First-principles data

Q: What does r²SCAN+rVV10 give for a (105) slab of TaIr5Al4 [P4/mmm, #123]?
A: The WF is 5.15 eV.

As measured, Zn3(PO4)2 (monoclinic, C2/c) has a density of 3.83 g/cm³.
Task: estimate the r²SCAN+rVV10 result for gamma-zinc orthophosphate.
Answer: ρ 4.09 g/cm³ and cohesive energy per atom 4.85 eV atom⁻¹

Task: estimate the the study of adsorption in HSE06 (starting from r²SCAN's structures) result for a (010) slab of wurtzite-derived Zn3MoN4.
Answer: hybrid-DFT (HSE06) adsorption energy for *O 2.42 eV, hybrid-DFT (HSE06) adsorption energy for *S 0.46 eV and HSE06 adsorption energy difference ΔE_O* − ΔE_S* 1.96 eV

Q: What does HSE give for BaGa2As2O7 [R32]?
A: The reaction energy for O2 evolution is 4.50 eV per molecule and the first-step weight loss due to O2 release is 6.4 %.